Simulation summary

wurtzite AlN with Mg on 12.5% of the cation sites and Hf on 12.5% of the cation sites, with the dopants confined to every second basal plane, stress-free, Al36Mg6Hf6N48 cell, single domain; hybrid DFT (HSE06) (remark: the same calculation in r2SCAN+rVV10 missed its lab check); d33: 9.3 pm/V; d31: -3.7 pm/V; d15: -3.5 pm/V; d33,f with in-plane substrate clamping, along c: 6.24 pm/V
ZrO2 (polar orthorhombic, No. 29) doped with La and Ta on 3.12% and 3.12% of the cation sites respectively, σ = 0, Zr30LaTaO64 SQS (one configuration), monodomain, direction 1 = longest axis, direction 3 = +P defined from the fluorite structure; DFT (r2SCAN) (remark: not checked against measurements); d33: -2.2 pm/V; d31: -5.2 pm/V; d32: -2.5 pm/V; d15: -4.1 pm/V; d24: 9.2 pm/V; d33,f with in-plane substrate clamping, along c: -4.46 pm/V
polar orthorhombic (Pca21) Hf0.5Zr0.5O2 with In on 18.8% of the cation sites and compensating vacancies on 4.69% of the O sites, σ = 0, Hf13Zr13In6O61 SQS (one configuration), monodomain, direction 1 = longest axis, direction 3 = +P defined from the fluorite structure; DFT (LDA) (remark: not checked against measurements; the polar phase is strongly distorted; a more distorted form of the stress-free polar phase is lower); d33: -0.5 pm/V; d31: 2.0 pm/V; d32: -2.4 pm/V; d15: 1.6 pm/V; d24: 12.8 pm/V; d33,f with in-plane substrate clamping, along c: -0.88 pm/V
wurtzite-structure AlN with an overall cation-site B fraction of 25% and the dopants placed only in every other basal plane, unstrained single-domain Al36B12N48 supercell; hybrid DFT (HSE06) (remark: the same calculation in r2SCAN+rVV10 missed its lab check); d33: 4.7 pm/V; d31: -1.9 pm/V; d15: -1.9 pm/V; d33,f with in-plane substrate clamping, along c: 3.65 pm/V
wurtzite-structure GaN with an overall cation-site Sc fraction of 25% and the dopants placed only in every other basal plane, unstrained single-domain Ga36Sc12N48 supercell; DFT (r2SCAN) (remark: the same calculation in r2SCAN+rVV10 missed its lab check); d33: 5.7 pm/V; d31: -2.4 pm/V; d15: -3.9 pm/V; d33,f with in-plane substrate clamping, along c: 3.82 pm/V
wurtzite Al0.75Sc0.25N with 2.08% B on the cation sublattice, fully relaxed, single Al35Sc12BN48 SQS, single domain; r2SCAN+rVV10 (remark: this method missed its lab check); d33: 15.1 pm/V; d31: -5.6 pm/V; d15: -2.1 pm/V; d33,f with in-plane substrate clamping, along c: 9.20 pm/V
wurtzite-structure AlN with an overall cation-site Sc fraction of 50% and the dopants placed only in every other basal plane, unstrained single-domain Al24Sc24N48 supercell; DFT-PBEsol (remark: functionals disagree widely); d33: 32.3 pm/V; d33,f with in-plane substrate clamping, along c: 12.96 pm/V
polar orthorhombic (Pca21) Hf0.5Zr0.5O2 with Ga on 6.25% of the cation sites and compensating vacancies on 1.56% of the O sites, σ = 0, Hf15Zr15Ga2O63 SQS (one configuration), monodomain, direction 1 = longest axis, direction 3 = +P defined from the fluorite structure; DFT (LDA) (remark: not checked against measurements); d33: -2.0 pm/V; d31: -0.3 pm/V; d32: -2.9 pm/V; d15: -1.5 pm/V; d24: 14.1 pm/V; d33,f with in-plane substrate clamping, along c: -3.18 pm/V
wurtzite ZnO:La with 8.33% cation-site substitution and 4.17% of cation sites vacant for charge compensation, fully relaxed, single Zn42La4O48 SQS, single domain; DFT-PBEsol (remark: the same calculation in r2SCAN+rVV10 missed its lab check); d33: 11.3 pm/V; d31: -5.5 pm/V; d15: -9.9 pm/V; d33,f with in-plane substrate clamping, along c: 6.15 pm/V
Mg/Mo co-substituted wurtzite GaN with cation-site fractions of 25% Mg and 8.33% Mo, fully relaxed, single Ga32Mg12Mo4N48 SQS, single domain; hybrid DFT (HSE06) (remark: the same calculation in r2SCAN+rVV10 missed its lab check); d33: 4.6 pm/V; d31: -1.9 pm/V; d15: -2.7 pm/V; d33,f with in-plane substrate clamping, along c: 3.40 pm/V
wurtzite Zn0.67Mg0.33O with Ti on 2.08% of the cation sites and compensating vacancies on 2.08% of the cation sites, stress-free, one quasi-random Zn30Mg16TiO48 cell, single domain; DFT (r2SCAN) (remark: the same calculation in r2SCAN+rVV10 missed its lab check); d33: 16.3 pm/V; d31: -7.0 pm/V; d15: -9.8 pm/V; d33,f with in-plane substrate clamping, along c: 8.32 pm/V
Pca21-phase HfO2 doped with 6.25% La and 6.25% Al (cation-site basis) and containing 3.12% compensating O vacancies (O-site basis), σ = 0, Hf28La2Al2O62 SQS (one configuration), monodomain, direction 1 = longest axis, direction 3 = +P defined from the fluorite structure; hybrid DFT (HSE06) (remark: not checked against measurements; the polar phase is strongly distorted); d33: -2.7 pm/V; d31: -6.1 pm/V; d32: -2.3 pm/V; d15: -5.6 pm/V; d24: 9.8 pm/V; d33,f with in-plane substrate clamping, along c: -4.50 pm/V